First-principles data

Pt5Ta (space group Cmmm) by r²SCAN -> a-axis length 3.932 Å, b 11.83 Å, c lattice constant 4.010 Å, mass per unit volume 20.58 g/cm³, nearest-neighbor distance averaged over all atoms 2.738 Å, min. internuclear distance 2.716 Å
PtSe8Sn2Ti (space group P3m1), Ta_Sn center (site 1 of 2), substitution level 1/6 by r2SCAN+rVV10 -> a-axis length 3.738 Å, c lattice constant 23.76 Å, average distance from the dopant site to its 6 nearest neighbors 2.586 Å, relative change in volume per atom -0.722 %
CuPdTe4 (space group P2/m), Se_Te center (next to 1 Cu and 2 Pd), substitution level 1/32 by r²SCAN -> a-axis length 5.284 Å, b 3.994 Å, c lattice constant 7.152 Å, average distance from the dopant site to its 3 nearest neighbors 2.632 Å, relative change in volume per atom -0.003 %
Ag3CrS4 (space group I-42m) by r²SCAN -> a-axis length 5.645 Å, c lattice constant 10.94 Å
Ni2RhSc4Zn (space group R-3m), Ga_Zn center, substitution level 1/4 by r²SCAN -> a-axis length 4.539 Å, c lattice constant 22.33 Å, average distance from the dopant site to its 8 nearest neighbors 2.821 Å, relative change in volume per atom 0.196 %
MnNi6Zn (space group P4/mmm) by PBEsol -> a-axis length 4.973 Å, c lattice constant 3.493 Å
In3S4 (space group P-1), P_S center (5-fold site), substitution level 1/20 by r²SCAN -> a-axis length 3.841 Å, b 6.566 Å, c lattice constant 7.200 Å, average distance from the dopant site to its 5 nearest neighbors 2.680 Å, relative change in volume per atom -0.654 %
1T-PtSe2 (space group P-3m1) by r2SCAN+D3(BJ) -> a-axis length 3.733 Å, c lattice constant 5.202 Å [experimental value: a = 3.724, c = 5.062 Å (trigonal, C6)]
Al2BaPt2 (space group Cmme), Zn_Al center (4-fold site), substitution level 1/12 by r²SCAN -> a-axis length 6.217 Å, b 6.472 Å, c lattice constant 10.44 Å, average distance from the dopant site to its 4 nearest neighbors 2.658 Å, relative change in volume per atom -0.133 %
GeSi (space group Pmma), In_Si center, substitution level 1/16 by r²SCAN -> a-axis length 3.952 Å, b 3.947 Å, c lattice constant 5.573 Å, average distance from the dopant site to its 4 nearest neighbors 2.553 Å, relative change in volume per atom 1.904 %
Al5As6Ga3Sb2 (space group Cm), Si_Sb center (next to 3 Al and 1 Ga), substitution level 1/6 by r²SCAN -> a-axis length 7.051 Å, b 4.072 Å, c lattice constant 26.96 Å, average distance from the dopant site to its 4 nearest neighbors 2.397 Å, relative change in volume per atom -1.240 %
Sc3AlO6 (space group Cmc21), S substituting for O (site 2 of 4), 4.17% S by HSE06 -> a-axis length 8.348 Å, b 10.57 Å, c lattice constant 5.096 Å, average distance from the dopant site to its nearest neighbor 2.164 Å, relative change in volume per atom 3.692 %